Computed values

compound, space group, case, functional, remark, result
Br3 Cl2 Nb1 Rb2 Se1, Fmm2, -, r2SCAN, -, volume 31.8 Å³ per atom
La3 S1 Te2, P-3m1, under 2 GPa, PBEsol, doubtful: two programs disagree under PBEsol, Drude plasma energy (mean over directions) 3.880 eV; Drude plasma energy (along c) 4.085 eV
Ga4 Mg1 O10 Pb3, P1, -, HSE06, -, computed band gap 3.92 eV
La2 Sn1 Zn2, Immm, -, PET-OMat-S (machine-learned potential), -, lowest optical phonon at the zone centre (negative if imaginary) 72.79 cm⁻¹